First-principles data

Formula & Space group & System & Functional & Remark & Result & experiment \\
\hline
V$_3$MnGa$_2$C$_2$ & No. 164 & P-3m1 site ordering, fraction of unlike pairs = 17% & optPBE-vdW & - & net moment 0.3 μB/atom & - \\
Na$_4$BaAs$_2$ & No. 166 & biaxial ε$_∥$ = +2%, (10-10) plane & HSE06 & - & computed smallest direct gap 1.072 eV; hole mass (harmonic mean over directions) 0.333 m_e; energy relative to the unstrained cell 3.755 meV/atom; mean in-plane stress, positive in tension 1.065 GPa & - \\
NbZrPt$_2$S$_8$ & No. 12 & - & r2SCAN+rVV10 & - & density of states within about 0.4 eV of the Fermi level 0.240 states/eV per atom & - \\
wurtzite magnesium selenide & - & - & r2SCAN & - & hole mass (harmonic mean over directions) 0.641 m_e & - \\
ordered Hf$_{0.5}$Ti$_{2.5}$Sn$_2$ & No. 83 & biaxial ε$_∥$ = -0.75%, (001) plane & MACE-MPA-0 (machine-learned potential) & - & energy relative to the unstrained cell 1.009 meV/atom; mean in-plane stress, positive in tension -1.120 GPa & - \\
Sc3S4 & C2/m & -2.25% biaxial strain in the (010) plane & r2SCAN & - & longest distance from Sc to its first shell of neighbours 2.606 Å; strain normal to the (010) plane 1.113 % & - \\
V$_8$Cr & No. 139 & - & HSEsol & - & computed band gap 0.0 eV & - \\
C$_4$H$_{11}$NO$_2$Te & No. 31 & under 3 GPa & M11 & - & computed band gap 8.8 eV & - \\
SrMn3O4 & Cmmm & - & r2SCAN & - & net moment 1.4 μB/atom & - \\
LiAg$_3$ & No. 221 & - & MS-PBEl & doubtful & density of states within about 0.2 eV of the Fermi level 0.272 states/eV per atom & - \\
PdNiSi & No. 129 & at the lattice parameters of PdNiGe & LDA & - & density of states within about 0.2 eV of the Fermi level 0.151 states/eV per atom & - \\
fcc cobalt & - & ↑↑ spin arrangement & WC & - & net moment 1.6 μB/atom & Co (fcc, Fm-3m): saturation moment per atom = 1.8 μB \\
Zn2SSe & R3m & - & r2SCAN+D3(BJ) & - & computed band gap 2.1 eV & - \\
ordered SrZr$_{0.5}$Hf$_{0.5}$O$_3$ & No. 225 & at the lattice parameters of Sr$_2$ZrTiO$_6$ & r2SCAN & - & mean electron mass 0.47 m_e & - \\
Co$_2$FePtNi$_2$ & No. 99 & - & PBEsol & - & density of states within about 0.2 eV of the Fermi level 1.236 states/eV per atom; spin polarisation near the Fermi level -71.82 %; largest spin moment on one atom 2.668 μB & - \\
PuO & No. 166 & - & PBEsol & - & bulk modulus 164 GPa & - \\
MgInFeCl6 & P312 & - & r2SCAN & - & density of states within about 0.2 eV of the Fermi level 0.642 states/eV per atom; spin polarisation near the Fermi level -43.66 %; largest spin moment on one atom 3.714 μB & - \\
CoPtCu$_2$Al$_4$ & No. 99 & - & HSE06 & - & density of states within about 0.2 eV of the Fermi level 0.236 states/eV per atom; spin polarisation near the Fermi level -19.26 %; largest spin moment on one atom 1.298 μB & - \\
HfZrVS$_6$ & No. 146 & - & rVV10 & - & density of states within about 0.2 eV of the Fermi level 0.547 states/eV per atom; spin polarisation near the Fermi level 97.15 %; largest spin moment on one atom 1.051 μB & - \\
Sn4SO7 & R3 & +3% shear strain between [0001] and [1-100] & HSE06 & - & computed smallest direct gap 1.698 eV; energy relative to the unstrained cell 3.007 meV/atom; shear stress 2.658 GPa & - \\
NbMoC2 & P-6m2 & - & WC & - & density of states within about 0.2 eV of the Fermi level 0.527 states/eV per atom; mean Fermi velocity 3.497 10⁵ m/s & - \\
ordered Cd$_{0.25}$Hg$_{0.75}$S & No. 160 & +0.8% strain applied along the [1-100] axis & PBEsol & - & energy relative to the unstrained cell 0.208 meV/atom; uniaxial stress, positive in tension 0.368 GPa & - \\
Ba$_2$PbMnO$_6$ & No. 164 & uud state & GW (G₀W₀@r2SCAN) & - & computed band gap 3.0 eV & - \\
Ag$_2$ZnSiSSe$_3$ & No. 8 & - & PBEsol & - & mean electron mass 0.11 m_e & - \\
C$_8$H$_7$BrSe$_2$ & No. 2 & - & rVV10 & - & mean electron mass 2.29 m_e & - \\
Co$_3$SiGe$_2$ & No. 164 & - & PET-OMat-S (machine-learned potential) & - & volume 12 Å³/atom & - \\
Ba$_2$CaRuO$_6$ & No. 87 & - & r2SCAN & not the ground state & net moment 0.2 μB/atom & - \\
Ca$_2$Ni$_3$ & No. 164 & - & AM05 & - & density of states within about 0.2 eV of the Fermi level 0.860 states/eV per atom & - \\
AlAsSiS & No. 156 & - & RS-DDH & - & onset of strong absorption (10 per μm) 3.256 eV; reflectance at 589 nm 23.95 %; refractive index at 589 nm 2.917; extinction coefficient at 589 nm 0.000; refractive index at 193 nm 2.244; extinction coefficient at 193 nm 1.998 & - \\
Pb$_2$ScBiO$_6$ & No. 225 & at the lattice parameters of Pb$_2$ScNbO$_6$ & r2SCAN & - & mean electron mass 0.39 m_e & - \\
Mg$_3$CuN & No. 221 & - & r2SCAN & - & density of states within about 0.2 eV of the Fermi level 0.274 states/eV per atom; shear modulus (Hill average) 53.69 GPa; Young's modulus (Hill average) 132.6 GPa; elastic constant C11 152.5 GPa; elastic constant C12 48.86 GPa; elastic constant C44 54.96 GPa & - \\
Pd$_3$Ge & No. 225 & - & HSE06 & - & density of states within about 0.2 eV of the Fermi level 0.352 states/eV per atom; mean Fermi velocity 9.622 10⁵ m/s & - \\